Computed values

amorphous InGaZnO4, O atom (of a hydroxyl; neighbours In at 2.05 Å (which has 5 O), In at 2.15 Å (6 O); H at 0.999 Å; 1.0 Å from the defect) at an O vacancy holding two H (charge +2; as one H on metal and a hydroxyl; the missing O was bonded to 3 In and 1 Zn; nearest metals Zn at 1.7 Å, In at 2.2 Å, In at 2.3 Å, In at 2.5 Å and Zn at 3.0 Å) by HSE06 ΔSCF on r2SCAN geometries (remark: a learned potential made the glass; without the cell's charged background, about 0.2 eV higher per unit of positive charge) => ΔEB(O 1s) with respect to the pristine-film O average 0.46 eV
HfO2/Si(001) stack, O atom (bonded to 3 Hf at 2.06 to 2.15 Å; 3.7 Å from the defect's centre; 2.6 Å into the amorphous HfO2 from the interface) at an O vacancy (charge 0; 4.2 Å into the amorphous HfO2 from the interface) in a stack by PBEsol ΔSCF on HSE06 geometries (remark: atoms' shifts narrowly missed their lab check; one small model of the interface) => oxygen 1s binding energy minus its average over the interior of the amorphous HfO2 lacking the defect -0.29 eV, initial-state (IS) core-level shift ΔEIS of O 1s, with the mean binding energy inside the defect-free amorphous HfO2 taken as zero -0.14 eV, final-state contribution to the O 1s core-level shift relative to the mean line inside defect-free amorphous HfO2 -0.15 eV
low quartz (SiO2), defect pair of a silicon vacancy defect and the hydrogen interstitial, charge -1, atom: O with 1 Si at 1.56 Å, 1.4 Å from the defect by r2SCAN ΔSCF (remark: such values missed their lab check) => O 1s core-level shift (CLS) referenced to the ideal bulk crystal -3.89 eV, O 1s BE shift due to initial-state effects, relative to the perfect lattice -3.35 eV, screening contribution to the O 1s binding-energy shift with respect to the pristine crystal -0.54 eV
hydroxyl-covered monoclinic HfO2(-111) with OH densities of 2.3 nm⁻² (terminal) and 2.3 nm⁻² (bridging), O atom (bonded to C and Hf, and to Hf of the surface) of intact adsorbed Hf(MeCp)2Me(OMe), coverage 0.76 per nm² by r2SCAN ΔSCF on r2SCAN+rVV10 geometries (remark: not checked against measurements) => core-level O 1s binding-energy shift (relative to O bonded to C and Hf in gaseous Hf(MeCp)2Me(OMe)) 0.14 eV, initial-state part of the O 1s shift (relative to O bonded to C and Hf in gaseous Hf(MeCp)2Me(OMe)) 1.20 eV, final-state (screening) part of the O 1s shift (relative to O bonded to C and Hf in gaseous Hf(MeCp)2Me(OMe)) -1.06 eV
SiO2 on the polar planes of SiC (4H polytype, model 4), O atom (bonded to 2 Si at 1.61 Å with an angle of 148°; 4.0 Å into the amorphous SiO2 from the interface at the C face (000-1) of 4H-SiC) in a stack by PBEsol ΔSCF on HSE06 geometries (remark: atoms' shifts narrowly missed their lab check; one small model of the interface) => oxygen 1s binding energy minus its average over the interior of the amorphous SiO2 layer 0.17 eV, O 1s XPS shift (initial-state part, referenced to the average peak position inside the amorphous SiO2 film) 0.14 eV, final-state term of ΔEB(O 1s) relative to the mean line inside the a-SiO2 0.03 eV
Al2O3 on In3GaZn2O8 (both amorphous), O atom (bonded to 2 Al at 1.75 to 1.77 Å and 1 Ga at 2.17 Å; 4.9 Å from the defect's centre; 1.8 Å into the amorphous Al2O3 from the interface) at an O vacancy (charge 0; 2.8 Å into the amorphous In3GaZn2O8 from the interface) in a stack by r2SCAN ΔSCF on HSE06 geometries (remark: atoms' shifts narrowly missed their lab check; one small model of the interface; includes a wider rearrangement of the stack) => ΔEB(O 1s) relative to the same atom in the defect-free system 1.06 eV
sapphire (Al2O3), defect pair of a gallium atom occupying an aluminum lattice site and an aluminum vacancy defect, charge -3, atom: O with 3 Al at 1.76 to 1.85 Å, 2.1 Å from the defect by r2SCAN ΔSCF (remark: such values missed their lab check) => O 1s core-level shift (CLS) referenced to the ideal bulk crystal -2.01 eV, O 1s BE shift due to initial-state effects, relative to the perfect lattice -2.21 eV, screening contribution to the O 1s binding-energy shift with respect to the pristine crystal 0.20 eV
SiO2 on Si(001) under 1.5% biaxial tension, O atom (bonded to 2 Si at 1.63 to 1.68 Å with an angle of 121°; 3.3 Å from the defect's centre; 0.5 Å into the Si from the interface) at a Si dangling bond (backed by three Si, a model of the Pb1 centre) (charge 0; spin moment 1 μB; 1.1 Å into the Si from the interface) in a stack by HSE06 ΔSCF (remark: atoms' shifts narrowly missed their lab check; one small model of the interface; the mean of any spin-split line) => ΔEB(O 1s) relative to the same atom in the defect-free system -0.01 eV
clean Si(100)-p(2×2) surface with asymmetric dimers, O atom (in ClMoO2; bonded to Mo, and to Si of the surface) of the adsorbed product of the step MoO2Cl2 → MoO2Cl* + Cl*, coverage 0.85 per nm² by PBEsol ΔSCF on r2SCAN+rVV10 geometries (remark: not checked against measurements; the product may have lower forms; less sure, as electrons probably drifted into a level that the hole pulls down) => O 1s core-level shift (CLS) from the line of O bound to Mo in gas-phase MoO2Cl2 -2.54 eV
HfO2/GaN(0001) interface, O atom (bonded to 1 Ga at 1.90 Å and 3 Hf at 2.10 to 2.49 Å; 0.9 Å into the amorphous HfO2 from the interface at the Ga face (0001) of GaN) in a stack by r2SCAN ΔSCF on HSE06 geometries (remark: atoms' shifts narrowly missed their lab check; one small model of the interface) => oxygen 1s binding energy minus its average over the interior of the amorphous HfO2 layer 0.44 eV
a-In-Zn-O (cation ratio In:Zn = 1:1), O atom (of a hydroxyl; neighbours Zn at 1.98 Å (which has 5 O), In at 2.24 Å (5 O); H at 0.999 Å; 1.0 Å from the defect) at interstitial H (charge -1; as a hydroxyl; nearest metals Zn at 2.4 Å, Zn at 2.4 Å, Zn at 2.5 Å, In at 2.7 Å and In at 3.0 Å) by HSE06 ΔSCF on r2SCAN geometries (remark: a learned potential made the glass; it may ionize in a larger cell; metals trap two of the electrons, and in HSE06 such forms are almost never as stable as charge +1; without the cell's charged background, about 0.2 eV higher per unit of positive charge) => ΔEB(O 1s) with respect to the pristine-film O average 0.04 eV
HfSiO4 (I41/amd), interstitial H next to interstitial H, charge -2, atom: O with 1 Si at 1.73 Å and 2 Hf at 2.08 to 2.10 Å, 2.1 Å from the defect by PBEsol ΔSCF on r2SCAN geometries (remark: such values missed their lab check) => O 1s core-level shift (CLS) referenced to the ideal bulk crystal -1.61 eV